First-principles data

TiNb2Ge6 (C222), (001) surface, 20.3 Å film / GGA-PBEsol / E_vac − EF 4.17 eV
GaMnPd2 (100) (#139), 5.9 Å thin film / HSE06 / E_vac − EF 4.20 eV
Au4Ta (110) (#139), 6.2 Å thin film / HSE12s / E_vac − EF 4.64 eV
MoP (110) (#109), 7.9 Å thin film / r2SCAN+SOC / E_vac − EF 4.42 eV
Sc3Se, (001) slab, ~8 Å thick, outermost Sc replaced by In / HSE06 / E_vac − EF 3.85 eV
AuIr2Zn3 (110) (#123), 4.4 Å thin film / r2SCAN+SOC / E_vac − EF 4.78 eV
CoMoNi2Si5 (100) (#119), 5.6 Å thin film / HSE06 / E_vac − EF 4.69 eV
FeSe2Tl (100) (#12), 10.3 Å thin film / r²SCAN (remark: not the ground state; doubtful) / E_vac − EF 4.08 eV
Ag3Cu (100) (#129), 8.5 Å thin film / r²SCAN / E_vac − EF 4.23 eV
AlAu2Ca2, (100) slab, about 15 Å thick, orientation given in the ordered crystal's axes, with mercury in place of the outermost gold / HSE06 / E_vac − EF 2.74 eV
Al3Co (0001) (#194), 3.7 Å thin film / GGA-PBEsol / E_vac − EF 3.80 eV
ordered Mg0.5Zn0.5La (110) (#225), 5.4 Å thin film / GGA-PBEsol / E_vac − EF 3.17 eV